DFT results

With ωB97M-V/SMD//B3LYP-D4 with no outer waters, we obtain for [Sn(C6H5O7)(OH)2(H2O)]− in water (octahedral, singlet, ligand bound by 1 alcohol O and 2 carboxyl O, protonated at carboxyl O; ligand, in any protonation state: citrate) a bond order (Wiberg) of Sn with the ligand's alcohol O of 0.49, a WBI_min(Sn–O_carboxyl) of 0.39, a maximum Sn–O(carboxyl) Wiberg bond index (WBI) of 0.41, a WBI_min(Sn–OH) of 0.63, a greatest Wiberg bond index from Sn to a hydroxido ligand of 0.64 and a Sn–O(H2O) WBI of 0.28.